r2SCAN + harmonic transition-state theory gives a Ge dangling bond (backed by three Ge) near the interface of GeO2 on Ge(001) (1.5 Å into the Ge from interface 2, total charge +1, reaction: Ge-H + H on an anion → bare Ge + H2) (remark: one path at one site in one model; the reactants have a lower arrangement; only H's modes are counted; no tunnelling; not checked against measurements) a kinetic isotope effect on the forward rate, hydrogen over deuterium (at 125 °C) of 2.7 and a kinetic isotope effect on the forward rate, hydrogen over deuterium (at 400 °C) of 1.8.
r2SCAN + harmonic transition-state theory gives V_O near the a-HfO2/a-InGaZn4O7 interface (2.0 Å into the amorphous InGaZn4O7 from interface 2, total charge +2, reaction: H in the O vacancy + H on a nearby anion → the vacancy + H2) (remark: one path at one site in one model; the H2 is bound to the site; only H's modes are counted; no tunnelling; not checked against measurements) a kinetic isotope effect on the forward rate, hydrogen over deuterium (at 125 °C) of 3.0, a kinetic isotope effect on the forward rate, hydrogen over deuterium (at 400 °C) of 2.0, a kinetic isotope effect on the reverse rate, hydrogen over deuterium (at 125 °C) of 1.9 and a kinetic isotope effect on the reverse rate, hydrogen over deuterium (at 400 °C) of 1.7.
r2SCAN + harmonic transition-state theory gives a Si_3≡C• defect near the interface of SiO2 on the polar faces of 4H-SiC (0.8 Å into the 4H-SiC from interface 2, the C face, (000-1), of 4H-SiC against SiO2, total charge 0, reaction: C-H → bare C + H in a nearby bond) (remark: one path at one site in one model; only H's modes are counted; no tunnelling; the same calculation in HSE06 missed its lab check) a kinetic isotope effect on the forward rate, hydrogen over deuterium (at 125 °C) of 3.4, a kinetic isotope effect on the forward rate, hydrogen over deuterium (at 400 °C) of 2.2, a kinetic isotope effect on the reverse rate, hydrogen over deuterium (at 125 °C) of 3.1 and a kinetic isotope effect on the reverse rate, hydrogen over deuterium (at 400 °C) of 2.1.
r2SCAN + harmonic transition-state theory gives Si dangling-bond defect of the Si_2O≡Si type near the interface of SiO2 on Si(001) (1.2 Å into the Si from interface 1, total charge 0, reaction: Si• + HF → Si-F + H) (remark: one path at one site in one model; the released atom ends up bonded, not free; more than one step, with one saddle converged; only H's modes are counted, with one too many at the saddle; no tunnelling; not checked against measurements) a kinetic isotope effect on the forward rate, hydrogen over deuterium (at 125 °C) of 4.3, a kinetic isotope effect on the forward rate, hydrogen over deuterium (at 400 °C) of 2.1, a kinetic isotope effect on the reverse rate, hydrogen over deuterium (at 125 °C) of 1.9 and a kinetic isotope effect on the reverse rate, hydrogen over deuterium (at 400 °C) of 1.3.
r2SCAN + harmonic transition-state theory gives an O vacancy near the interface of amorphous Al2O3 on amorphous InGaZnO4 (1.4 Å into the amorphous Al2O3 from interface 2, total charge +1, reaction: H in the O vacancy → the vacancy + H on a nearby anion) (remark: one path at one site in one model; only H's modes are counted; no tunnelling; not checked against measurements) a kinetic isotope effect on the forward rate, hydrogen over deuterium (at 125 °C) of 2.1 and a kinetic isotope effect on the forward rate, hydrogen over deuterium (at 400 °C) of 1.7.
r2SCAN + harmonic transition-state theory gives a regular As-As bond near the interface of Al2O3 on As-terminated In0.5Ga0.5As(001) (1.2 Å into the In0.5Ga0.5As from interface 1, the upper As-terminated (001) face of In0.5Ga0.5As against Al2O3, total charge 0, reaction: among the atoms of As-As + H2O, a step that breaks As-Al and O-H and forms As-H) (remark: one path at one site in one model; a more direct path may be much lower; only H's modes are counted; no tunnelling; not checked against measurements) a kinetic isotope effect on the forward rate, hydrogen over deuterium (at 125 °C) of 5.0, a kinetic isotope effect on the forward rate, hydrogen over deuterium (at 400 °C) of 2.7, a kinetic isotope effect on the reverse rate, hydrogen over deuterium (at 125 °C) of 2.2 and a kinetic isotope effect on the reverse rate, hydrogen over deuterium (at 400 °C) of 1.7.
r2SCAN + harmonic transition-state theory predicts that an N vacancy near the interface of Si3N4 on polar GaN surfaces (6.0 Å into the GaN from interface 2, the N face, (000-1), of GaN against Si3N4, total charge +2, reaction: H in the N vacancy → the vacancy + H on a nearby anion) (remark: one path at one site in one model; only H's modes are counted; no tunnelling; not checked against measurements) has a kinetic isotope effect on the forward rate, hydrogen over deuterium (at 125 °C) of 1.2 and a kinetic isotope effect on the forward rate, hydrogen over deuterium (at 400 °C) of 1.3.
r2SCAN + harmonic transition-state theory gives a V_O defect in the vicinity of the interface between HfO2/SiO2 and Si0.75Ge0.25(001) coherently strained to Si (0.3 Å into the Si0.75Ge0.25 from interface 1, the upper (001) face of Si0.75Ge0.25 against SiO2, total charge +1, reaction: Si-H-Si → Si-Si + H on a nearby anion) (remark: one path at one site in one model; only H's modes are counted; no tunnelling; not checked against measurements) a kinetic isotope effect on the forward rate, hydrogen over deuterium (at 125 °C) of 1.5 and a kinetic isotope effect on the forward rate, hydrogen over deuterium (at 400 °C) of 1.4.
r2SCAN + harmonic transition-state theory gives Si dangling-bond defect of the N_2O≡Si type near the interface of Si4O5N2 on Si(001) (1.9 Å into the amorphous Si4O5N2 from interface 1, total charge 0, reaction: Si-H + HF → Si-F + H2) (remark: one path at one site in one model; only H's modes are counted; no tunnelling; not checked against measurements) a kinetic isotope effect on the forward rate, hydrogen over deuterium (at 125 °C) of 3.3, a kinetic isotope effect on the forward rate, hydrogen over deuterium (at 400 °C) of 2.3, a kinetic isotope effect on the reverse rate, hydrogen over deuterium (at 125 °C) of 1.3 and a kinetic isotope effect on the reverse rate, hydrogen over deuterium (at 400 °C) of 1.6.
r2SCAN + harmonic transition-state theory predicts that a Si dangling bond (three Si back bonds) near the interface of HfO2/SiO2/Si(001) (0.6 Å into the Si from interface 4, the lower (001) face of Si against SiO2, total charge 0, reaction: Si• + HF → Si-F + H) (remark: one path at one site in one model; the released atom ends up bonded, not free; the reactants have a lower arrangement; only H's modes are counted; no tunnelling; not checked against measurements) has a kinetic isotope effect on the forward rate, hydrogen over deuterium (at 125 °C) of 4.5 and a kinetic isotope effect on the forward rate, hydrogen over deuterium (at 400 °C) of 2.5.
r2SCAN + harmonic transition-state theory gives an O vacancy near the interface of Hf0.5Zr0.5O2/SiO2 on Si(001) (0.9 Å into the amorphous SiO2 from interface 2, the first interface of SiO2 with Hf0.5Zr0.5O2, total charge +1, reaction: H in the O vacancy → the vacancy + H on a nearby anion) (remark: one path at one site in one model; only H's modes are counted, with one too many at the saddle; no tunnelling; not checked against measurements) a kinetic isotope effect on the forward rate, hydrogen over deuterium (at 125 °C) of 0.7, a kinetic isotope effect on the forward rate, hydrogen over deuterium (at 400 °C) of 0.8, a kinetic isotope effect on the reverse rate, hydrogen over deuterium (at 125 °C) of 1.4 and a kinetic isotope effect on the reverse rate, hydrogen over deuterium (at 400 °C) of 1.3.
r2SCAN + harmonic transition-state theory predicts that V_O near the a-Al2O3/a-InGaZn4O7 interface (0.2 Å into the amorphous InGaZn4O7 from interface 2, total charge +2, reaction: H in the O vacancy + H on a nearby anion → the vacancy + H2) (remark: one path at one site in one model; only H's modes are counted; no tunnelling; not checked against measurements) has a kinetic isotope effect on the forward rate, hydrogen over deuterium (at 125 °C) of 2.7, a kinetic isotope effect on the forward rate, hydrogen over deuterium (at 400 °C) of 2.0, a kinetic isotope effect on the reverse rate, hydrogen over deuterium (at 125 °C) of 1.9 and a kinetic isotope effect on the reverse rate, hydrogen over deuterium (at 400 °C) of 1.9.
r2SCAN + harmonic transition-state theory gives an O vacancy near the interface of amorphous Al2O3 on amorphous InGa3Zn2O8 (1.3 Å into the amorphous Al2O3 from interface 2, total charge +1, reaction: H in the O vacancy → the vacancy + H on a nearby anion) (remark: one path at one site in one model; only H's modes are counted; no tunnelling; not checked against measurements) a kinetic isotope effect on the forward rate, hydrogen over deuterium (at 125 °C) of 2.2, a kinetic isotope effect on the forward rate, hydrogen over deuterium (at 400 °C) of 1.7, a kinetic isotope effect on the reverse rate, hydrogen over deuterium (at 125 °C) of 4.1 and a kinetic isotope effect on the reverse rate, hydrogen over deuterium (at 400 °C) of 2.4.
r2SCAN + harmonic transition-state theory gives a Si DB backed by three C atoms near the 4H-SiC(0001)/Al2O3 interface (0.8 Å into the 4H-SiC from interface 1, the Si face, (0001), of 4H-SiC against Al2O3, total charge 0, reaction: Si• + H2 → Si-H + H) (remark: one path at one site in one model; only H's modes are counted; no tunnelling; the same calculation in HSE06 missed its lab check) a kinetic isotope effect on the forward rate, hydrogen over deuterium (at 125 °C) of 4.4 and a kinetic isotope effect on the forward rate, hydrogen over deuterium (at 400 °C) of 2.8.
r2SCAN + harmonic transition-state theory predicts that a Si dangling bond (backed by three Si, a centre of the Pb family) near the interface of Si2N2O/Si(001) (0.8 Å into the Si from interface 1, total charge 0, reaction: Si• + H2 → Si-H + H) (remark: one path at one site in one model; the released atom ends up bonded, not free; an end point may not be fully relaxed; more than one step, with one saddle converged; the path dips below its start; only H's modes are counted; no tunnelling; the same calculation in HSE06 missed its lab check) has a kinetic isotope effect on the forward rate, hydrogen over deuterium (at 125 °C) of 4.3 and a kinetic isotope effect on the forward rate, hydrogen over deuterium (at 400 °C) of 2.7.
r2SCAN + harmonic transition-state theory gives an O vacancy near the interface of amorphous HfO2 on amorphous InGa3Zn2O8 (2.5 Å into the amorphous InGa3Zn2O8 from interface 1, total charge +1, reaction: H in the O vacancy → the vacancy + H on a nearby anion) (remark: one path at one site in one model; only H's modes are counted; no tunnelling; not checked against measurements) a kinetic isotope effect on the forward rate, hydrogen over deuterium (at 125 °C) of 2.0, a kinetic isotope effect on the forward rate, hydrogen over deuterium (at 400 °C) of 1.6, a kinetic isotope effect on the reverse rate, hydrogen over deuterium (at 125 °C) of 5.4 and a kinetic isotope effect on the reverse rate, hydrogen over deuterium (at 400 °C) of 2.8.